Computed values

According to vdW-DF2, H2O adsorbed on bare cubic TaN(100), distorted (coverage 0.65 per nm², intact) (remark: the thin slab distorts; the surface is metastable, as it has a lower form; at best metastable, as a reacted form is lower in r2SCAN+rVV10) has a minimum O-Ta distance between adsorbate O and surface Ta of 2.32 Å.